At the DFT-PBEsol level, Hg<sub>3</sub>Sn in C2/m (in the In<sub>3</sub>Sn lattice) (remark: doubtful) shows a DOS at E<sub>F</sub> of 0.315 states/eV per atom and a mean Fermi speed of 9.822 10⁵ m/s.

At the DFT-PBE level, TaZn<sub>2</sub> in Fd-3m (under uniaxial strain of +1% in the [111] direction, other dimensions fixed) shows a DOS at E<sub>F</sub> of 0.398 states/eV per atom, a strain-induced change in total energy of 1.018 meV atom⁻¹ and a uniaxial stress (+ tensile, − compressive) of 2.687 GPa.

At the DFT (LDA) level, CaGa<sub>2</sub> in P6/mmm (starting from the P6/mmm structure) shows a DOS at E<sub>F</sub> of 0.438 states/eV per atom and a mean Fermi speed of 7.072 10⁵ m/s.

At the vdW-DF-cx level, O<sub>6</sub>ReW in P4/mmm shows a DOS at E<sub>F</sub> of 0.164 states/eV per atom.

According to DFT-PBE, TiN (titanium(III) nitride) (under 3 GPa) has a DOS at E<sub>F</sub> of 0.425 states/eV per atom and a mean Fermi speed of 7.090 10⁵ m/s.

According to DFT-PBE, a free-standing 2D crystal of S<sub>2</sub>Se<sub>2</sub>SnTi has a DOS at E<sub>F</sub> of 0.189 states/eV per atom.

According to DFT-r2SCAN, CaF2-type nickel disilicide has a DOS at E<sub>F</sub> of 0.270 states/eV per atom, a mean Fermi speed of 6.673 10⁵ m/s, an arithmetic mean of the Voigt and Reuss shear moduli of 59.72 GPa, an aggregate Young's modulus Y (VRH) of 159.8 GPa, an elastic tensor component C<sub>11</sub> of 207.8 GPa and an elastic tensor component C<sub>12</sub> of 141.8 GPa.

At the DFT-r2SCAN level, GaInN2 in P4/mmm (on the lattice of ScInN2) shows a DOS at E<sub>F</sub> of 0.128 states/eV per atom.

At the DFT-PBEsol level, MoReS<sub>2</sub>Se<sub>2</sub> in P3m1 shows a DOS at E<sub>F</sub> of 0.509 states/eV per atom.

At the TPSS level, Ir<sub>2</sub>Si<sub>2</sub>Tl in P-3m1 shows a DOS at E<sub>F</sub> of 0.265 states/eV per atom.

According to PBE+D3(BJ), In<sub>2</sub>STe<sub>2</sub> in R3m has a DOS at E<sub>F</sub> of 0.332 states/eV per atom.

According to DFT-r2SCAN, CoMn<sub>3</sub>Ni<sub>2</sub>P<sub>3</sub> in Amm2 has a DOS at E<sub>F</sub> of 0.592 states/eV per atom, a spin polarization ratio near the Fermi energy of -3.76 % and a maximum local spin moment of 3.309 Bohr magnetons.

At the rSCAN level, Mn in Fm-3m (started as Fmmm) shows a DOS at E<sub>F</sub> of 1.340 states/eV per atom, a mean Fermi speed of 4.332 10⁵ m/s and an E − E<sub>fcc</sub> of 0.00 meV atom⁻¹.

At the DFT (LDA) level, Co<sub>3</sub>Ge<sub>2</sub>Nb<sub>3</sub>Si in P-62m shows a DOS at E<sub>F</sub> of 1.014 states/eV per atom.

According to RPBE, In2CS in R-3m has a DOS at E<sub>F</sub> of 0.232 states/eV per atom and a mean Fermi speed of 5.999 10⁵ m/s.

At the DFT-PBEsol level, Ge<sub>4</sub>LaPt<sub>4</sub>Y in P4mm shows a DOS at E<sub>F</sub> of 0.553 states/eV per atom.